DFT results

Compound & Case & Method & Remark & E$_B$(Mo 3d5/2) (E$_F$ = 0, calibrated to one experimental line) [eV] & XPS chemical shift of Mo 3d5/2 from the substrate component [eV] & Mo 3d5/2 BE shift from the substrate line (initial-state part only) [eV] & Final-state (screening) contribution to the Mo 3d5/2 binding energy shift from the substrate line [eV] \\
\hline
Mo(110), with half a layer of O in threefold hollows (2×1) & surface Mo atom (bonded to 2 O and 10 Mo, and to S of the adsorbate; 1.1 Å below the adsorbate-free surface's top heavy atom) beside reacted H2S (split into SH (on Mo) and H (on Mo)), coverage 0.89 per nm² & r²SCAN ΔSCF on r²SCAN+rVV10 geometries & other products may be lower & 228.30 & 0.41 & 0.50 & -0.09 \\